Computed values

Calculations on CuNiZn2 (space group P4/mmm, tetragonal) with SOGGA yield a computed band gap of 0.0 eV.
Calculations on CsPbAlCl6 (space group P312, trigonal) with r²SCAN yield a computed band gap of 4.4 eV.
Calculations on ScBiO4 (space group P2/c) with LDA yield a computed band gap of 1.1 eV.
With vdW-DF-cx, we obtain for LuAu4 (space group I4/mmm, tetragonal) a computed band gap of 0.0 eV.